Computed values

[DFT-r2SCAN] lanthanum zirconium oxide La2ZrO5 in Pnma, #62, (101) face: E_surf = 0.96 J/m²